Calculated properties

[HSE06] Mg4Pt2PdAg (No. 166), neutral Pd vacancy defect (Vac_Pd), cell size N_atoms = 32: electronic density of states near the Fermi level (within about 0.4 eV) = 0.285 states/eV per atom
[r2SCAN+D3(BJ)] ZrNbSn2Te4Se4 (No. 6): electronic density of states near the Fermi level (within about 0.4 eV) = 0.338 states/eV per atom, E_mix (ref. ZrNbSn2Te8 and ZrNbSn2Se8, both Pm) = 1.215 meV atom⁻¹
[MS-B86bl] GaB3N2P2 (No. 8), neutral B-on-Ga antisite defect (B_Ga) (3-fold site), cell size N_atoms = 32: electronic density of states near the Fermi level (within about 0.4 eV) = 0.114 states/eV per atom
[r2SCAN-L] ZrPtSe2Te2 (No. 164), neutral Pt vacancy defect (Vac_Pt), cell size N_atoms = 24: electronic density of states near the Fermi level (within about 0.4 eV) = 0.377 states/eV per atom
[r2SCAN] ScIn2Hf4N7 (No. 12), neutral In vacancy defect (Vac_In), cell size N_atoms = 28: electronic density of states near the Fermi level (within about 0.4 eV) = 0.199 states/eV per atom
[HSE06] ZrV4Mo (No. 216), substitutional Ta impurity at the vanadium site (Ta_V), 1-in-16 replacement: electronic density of states near the Fermi level (within about 0.4 eV) = 0.894 states/eV per atom
[r2SCAN+rVV10] rutile VO2 (P42/mnm), Ge substituting for O, 1 in 16: electronic density of states near the Fermi level (within about 0.4 eV) = 0.302 states/eV per atom, spin polarization near the Fermi level = 99.94 %, net spin magnetic moment per cell = 12 μ_B, maximum local spin moment = 1.413 μ_B
[PBEsol] Pd3InAs (No. 1), substitutional Ge impurity at the In site (Ge_In) (site 1 of 2), 1-in-6 replacement: electronic density of states near the Fermi level (within about 0.4 eV) = 0.388 states/eV per atom
[r2SCAN+SOC] Ta6AlGe (No. 200), neutral Ge-on-Ta antisite defect (Ge_Ta), cell size N_atoms = 32: electronic density of states near the Fermi level (within about 0.4 eV) = 0.818 states/eV per atom
[HSE06] CrMn2Si (Fm-3m), Ti substituting for Mn, 1 in 16: electronic density of states near the Fermi level (within about 0.4 eV) = 0.323 states/eV per atom
[SCAN+rVV10] Ti6C3O2 (C2/m): electronic density of states near the Fermi level (within about 0.4 eV) = 0.361 states/eV per atom
[PBEsol] Sr8In2P (No. 2), neutral Sr vacancy defect (Vac_Sr) (7-fold site), cell size N_atoms = 33: electronic density of states near the Fermi level (within about 0.4 eV) = 0.930 states/eV per atom
[optB88-vdW] V9Zn2Si16 (No. 1), far configuration: electronic density of states near the Fermi level (within about 0.4 eV) = 0.468 states/eV per atom
[r2SCAN+SOC] MoIr2Al (No. 123), substitutional Ag impurity at the Ir site (Ag_Ir), 1-in-16 replacement: electronic density of states near the Fermi level (within about 0.4 eV) = 0.381 states/eV per atom
[rMS-RPBEl] protactinium diphosphide (No. 129), neutral P vacancy defect (Vac_P) (5-fold site), cell size N_atoms = 24: electronic density of states near the Fermi level (within about 0.4 eV) = 1.008 states/eV per atom
[r2SCAN] HfAgZn14 (No. 38), neutral Ag-on-Zn antisite defect (Ag_Zn) (next to 11 Zn), cell size N_atoms = 32: electronic density of states near the Fermi level (within about 0.4 eV) = 0.279 states/eV per atom
[PBEsol+D3(BJ)] Cu3SbSe4 (No. 31), neutral Sb vacancy defect (Vac_Sb), cell size N_atoms = 32: electronic density of states near the Fermi level (within about 0.4 eV) = 0.619 states/eV per atom
[v2-sregTM] SnGe4 (No. 74): electronic density of states near the Fermi level (within about 0.4 eV) = 0.056 states/eV per atom
[PBEsol] RhCoCu2Al6 (No. 156): electronic density of states near the Fermi level (within about 0.4 eV) = 0.350 states/eV per atom
[PBEsol] NbMn4P2 (No. 136), (001) surface, 3.6 Å thick film: electronic density of states near the Fermi level (within about 0.4 eV) = 1.244 states/eV per atom
[optPBE-vdW] VPd2NiGe2 (No. 115): electronic density of states near the Fermi level (within about 0.4 eV) = 0.877 states/eV per atom, spin polarization near the Fermi level = -7.78 %, maximum local spin moment = 1.527 μ_B
[SCAN] Sc7Cl12 (No. 148), substitutional Al impurity at the Sc site (Al_Sc) (6-fold site), 1-in-14 replacement: electronic density of states near the Fermi level (within about 0.4 eV) = 0.683 states/eV per atom
[PBEsol] Hf3TaSb4 (No. 146): electronic density of states near the Fermi level (within about 0.4 eV) = 0.391 states/eV per atom, VRH shear modulus G = 66.60 GPa, VRH Young's modulus = 170.7 GPa, highest Gamma-point phonon wavenumber of the calculated cell = 207.1 cm^-1, Poisson's ratio (Voigt–Reuss–Hill average) = 0.282, longitudinal sound velocity vl (polycrystalline) = 4.284 km s⁻¹
[MS-PBEl] Si5C7 (No. 25): electronic density of states near the Fermi level (within about 0.4 eV) = 0.107 states/eV per atom